Compound	Case	Method	Remark	Result
porous organosilicate glass (SiCOH) with two methyl groups to three Si (modelled as Si27C18O45H54)	reaction Si-O + HF → Si-F + H-O of one molecule with one Si-O bond, at one 1.64 Å bond picked for a low transition state, with the attacked Si bonded to 3 O and 1 C, and the leaving O to 2 Si at an angle of 128° to the bond, with the molecule beside it, before it reacts	r2SCAN+rVV10	the glass is a bond-switching model	Si(attacked)–O(leaving) distance 1.68 Å; Si–F_mol distance at the attacked Si 3.33 Å; interatomic distance between the reacting molecule's F and the migrating H 0.96 Å; O···H distance (leaving atom to transferred atom) 1.62 Å
polar o-ZrO2 with 6.25% of the cations replaced by Gd and 1.56% of the O sites left vacant as compensation	film orientation (111), biaxial strain +2%, alloy model: one Zr30Gd2O63 SQS, domain state: single, tensor axes: 1 = long axis, 3 = P direction from the fluorite reference	PBEsol	not checked against measurements	C11 284 GPa; C22 351 GPa; C33 355 GPa; C23 116 GPa; C13 85 GPa; C12 110 GPa
adsorbate reaction SiCH3* + H* ⟶ CH4* + Si* on the (111) surface of nickel	-	r2SCAN+rVV10//rev-vdW-DF2	the same calculation in rev-vdW-DF2 missed its lab check	activation barrier from reactants adsorbed at infinite separation 2.33 eV
unmodified copper (111)	ordered monolayer of the thiol C12H23F3S (R-SH → RS* + ½ H2, R = 12,12,12-trifluorododecyl), grafting density 3.04 molecules/nm², 1 per simulation cell	rev-vdW-DF2	this kind of calculation missed its lab check; without the metal adatoms that real thiolates bind; such changes were mostly too negative	work-function modification Δϕ due to the coating -0.27 eV